{"formula": "NbHf3O8", "sg": "P2/m", "case": "uniaxial strain ε = +3% along [010]", "xc": "MACE-MPA-0 (machine-learned potential)", "energy relative to the unstrained structure [meV per atom]": 9.139, "σ_uniaxial (tensile > 0) [GPa]": 7.748}
{"formula": "ordered MoS0.25Se1.75", "sg": "P3m1", "case": "biaxially strained by -1.5% in the (0001) plane, cell otherwise fixed", "xc": "PET-OMat-S+D3(BJ) (machine-learned potential)", "energy relative to the unstrained structure [meV per atom]": 6.268, "average in-plane stress (tensile positive) [GPa]": -3.555}
{"formula": "β-NaFeO2-type lithium thioindate", "case": "[100]–[010] shear strain: +2.25%", "xc": "MACE-MPA-0 (machine-learned potential)", "energy relative to the unstrained structure [meV per atom]": 0.707, "shearing stress (τ) [GPa]": 0.428}
{"formula": "ordered SrZr0.25Ti0.75O3", "sg": "Pmmm", "case": "biaxially strained by +1% in the (010) plane", "xc": "DFT (r2SCAN)", "energy relative to the unstrained structure [meV per atom]": 2.575, "average in-plane stress (tensile positive) [GPa]": 3.515}
{"formula": "Mg3Zn4O7", "sg": "R3m", "case": "biaxially strained by +2% in the (11-20) plane", "xc": "rigid-ion Morse (force field)", "energy relative to the unstrained structure [meV per atom]": 6.282, "average in-plane stress (tensile positive) [GPa]": 4.279}
{"formula": "Fe2Ni5", "sg": "C2/m", "case": "+1.5% biaxial strain in the (001) plane", "xc": "SevenNet-l3i5 (machine-learned potential)", "energy relative to the unstrained structure [meV per atom]": 2.530, "average in-plane stress (tensile positive) [GPa]": 2.375}
{"formula": "In2CTe", "sg": "R3m", "case": "biaxially strained by +2% in the (0001) plane, cell otherwise fixed", "xc": "MACE-MPA-0 (machine-learned potential)", "energy relative to the unstrained structure [meV per atom]": 6.247, "average in-plane stress (tensile positive) [GPa]": 1.911}
{"formula": "Pb3Ti2SnO9", "sg": "P4mm", "case": "biaxially strained by +0.75% in the (001) plane", "xc": "hybrid DFT (HSE06)", "remark": "doubtful: it includes the strain energy of another functional's geometry", "energy relative to the unstrained structure [meV per atom]": 1.601}
{"formula": "CeFeCoGe2", "sg": "I-4m2", "case": "biaxially strained by +1% in the (001) plane", "xc": "PET-OMat-S (machine-learned potential)", "energy relative to the unstrained structure [meV per atom]": 2.180, "average in-plane stress (tensile positive) [GPa]": 2.081}
{"formula": "ScPb2NbO6", "sg": "Amm2", "case": "-1.5% biaxial strain in the (001) plane, other dimensions held", "xc": "PET-OMAD-S (machine-learned potential)", "energy relative to the unstrained structure [meV per atom]": 5.690, "average in-plane stress (tensile positive) [GPa]": -4.627}
{"formula": "Sn3GeO8", "sg": "P2", "case": "+2% uniaxial strain along [010], other dimensions held", "xc": "DFT (PBEsol)", "energy relative to the unstrained structure [meV per atom]": 3.522, "σ_uniaxial (tensile > 0) [GPa]": 5.454}
{"formula": "ordered Hg0.5Zn0.5S", "sg": "R3m", "case": "biaxially strained by +1% in the (0001) plane", "xc": "DFT (PBE)", "energy relative to the unstrained structure [meV per atom]": 1.234, "average in-plane stress (tensile positive) [GPa]": 0.955}
{"formula": "InGa2As2Sb", "sg": "Imm2", "case": "biaxially strained by -2% in the (001) plane", "xc": "PET-OMat-S (machine-learned potential)", "energy relative to the unstrained structure [meV per atom]": 5.358, "average in-plane stress (tensile positive) [GPa]": -1.583}
{"formula": "HfSSe", "case": "two-dimensional (2D) nanosheet, uniaxially strained by -1.6% along a shortest lattice vector", "xc": "DFT (PBE)", "energy relative to the unstrained structure [meV per atom]": 2.539, "σ2D (uniaxial, tensile positive) [N/m]": -1.315}
{"formula": "ordered Si0.5Ge0.5", "sg": "Cm", "case": "uniaxial strain ε = -3% along [100]", "xc": "GFN1-xTB (tight binding)", "energy relative to the unstrained structure [meV per atom]": 8.157, "σ_uniaxial (tensile > 0) [GPa]": -3.475}
{"formula": "Ga2AlSb3", "sg": "Pm", "case": "uniaxial strain ε = +2% along [001]", "xc": "DFT (r2SCAN)", "energy relative to the unstrained structure [meV per atom]": 3.501, "σ_uniaxial (tensile > 0) [GPa]": 1.955}